{"compound": "beta-Fe2PO5", "space_group": "I41/amd", "system": "at 10 GPa", "method": "DFT (PBEsol)", "net spin moment [Bohr magnetons per atom]": 0.00}
{"compound": "SnSiO4", "space_group": "Cmmm", "system": "+2% biaxial strain in the (001) plane", "method": "DFT (PBEsol)", "longest center-to-vertex distance in the Si coordination polyhedron [angstrom]": 1.860, "perpendicular strain ε⊥ along the (001) normal [%]": -1.243}
{"compound": "GaPS2Se2", "space_group": "P2/m", "method": "PBE+D3(BJ)", "atomic volume [Å³ per atom]": 19.2}
{"compound": "HfNBr", "system": "sheet", "method": "DFT (PBE)", "conduction band minimum below the vacuum level [eV]": 3.90}
{"compound": "β-gallium selenide", "space_group": "P63/mmc", "system": "+1% biaxial strain in the (0001) plane", "method": "PBE+D3(BJ)", "remark": "doubtful", "direction-averaged optical dielectric constant": 8.129, "orientationally averaged refractive index in the long-wavelength limit": 2.851, "measured": "unstrained GaSe (hexagonal, P63/mmc): electronic permittivity = 7.44 (in the basal plane); unstrained GaSe (phase not stated): refractive index = 2.6 (mid-infrared)"}
{"compound": "lead hafnium tin oxide Pb2HfSnO6", "space_group": "Pmm2", "system": "-2% biaxial strain in the (010) plane", "method": "DFT (r2SCAN)", "lattice constant a [angstrom]": 4.033, "unit-cell parameter b [angstrom]": 5.879, "cell length c [angstrom]": 5.752, "density [g/cc]": 9.833, "mean nearest-neighbor separation [angstrom]": 2.097, "shortest Hf nearest-neighbour distance [angstrom]": 2.014}
{"compound": "HfSi5C6", "space_group": "P3m1", "method": "DFT (PBEsol)", "directionally averaged hole effective mass (harmonic mean) [m₀]": 0.799}
{"compound": "Hf4S2Se3Te3", "space_group": "P3m1", "method": "DFT (LDA)", "remark": "doubtful: it includes the strain energy of another functional's geometry", "formation energy [eV/atom]": -1.21}
{"compound": "RuNi3GeSi3", "space_group": "Pm", "method": "SevenNet-l3i5 (machine-learned potential)", "atomic volume [Å³ per atom]": 13.0}
{"compound": "Cd3ZnS4", "space_group": "P-43m", "system": "+1% biaxial strain in the (001) plane", "method": "DFT (r2SCAN)", "lowest optical-branch frequency at the BZ center (negative for an imaginary mode) [1/cm]": 54.61, "direction-averaged optical dielectric constant": 5.515}
{"compound": "yttrium scandium nitride YSc2N3", "space_group": "P-3m1", "system": "-1.6% uniaxial strain along [1-100]", "method": "PET-OMAD-S+D3(BJ) (machine-learned potential)", "lowest optical-branch frequency at the BZ center (negative for an imaginary mode) [1/cm]": 158.3}
{"compound": "vanadium cobalt germanide VCo2Ge", "space_group": "Fm-3m", "method": "DFT (PBE)", "formation energy [eV/atom]": -0.23}
{"compound": "vanadium niobium selenide VNbSe4", "space_group": "P-6m2", "system": "+1.6% biaxial strain in the (0001) plane", "method": "PBE+D3(BJ)", "lattice constant a [angstrom]": 3.417, "cell length c [angstrom]": 12.30, "density [g/cc]": 6.137, "mean nearest-neighbor separation [angstrom]": 2.553, "shortest Nb nearest-neighbour distance [angstrom]": 2.591, "longest center-to-vertex distance in the Nb coordination polyhedron [angstrom]": 2.591}
{"compound": "IrRh2Co9 intermetallic", "space_group": "P-62m", "system": "+1.5% biaxial strain in the (0001) plane", "method": "DFT (PBE)", "net spin moment [Bohr magnetons per atom]": 1.42}
{"compound": "Al3PAs2", "space_group": "Imm2", "method": "DFT (r2SCAN)", "lowest optical-branch frequency at the BZ center (negative for an imaginary mode) [1/cm]": 103.7, "direction-averaged optical dielectric constant": 7.911, "orientationally averaged refractive index in the long-wavelength limit": 2.813}
{"compound": "tantalum niobium nitride TaNb2N3", "space_group": "Immm", "system": "at 2 GPa", "method": "r²SCAN+rVV10", "near-Fermi-level density of states (DOS, window half-width ≈ 0.2 eV) [states/eV per atom]": 0.439}